DFT results

Formula; Case; Method; Remark; Mean O-Ga ICOHP (added O bonded to 1 As and 1 Ga, with at least one of those over 0.6 Å above it) [eV]; Mean O-Ga bond order ICOBI (added O bonded to 1 As and 1 Ga, with at least one of those over 0.6 Å above it); Mean O-As ICOHP (added O bonded to 1 As and 1 Ga, with at least one of those over 0.6 Å above it) [eV]; Mean O-As bond order ICOBI (added O bonded to 1 As and 1 Ga, with at least one of those over 0.6 Å above it)
initially unpassivated GaAs(110) with oxygen adsorbed to an areal density of 8.9 atoms/nm²; simulation cell with a 1.35 nm² cross-section parallel to the surface; r2SCAN+rVV10; "a rebuilt layer, which a real surface needn't reach; from a provisional projection"; -6.56; 0.70; -7.94; 0.92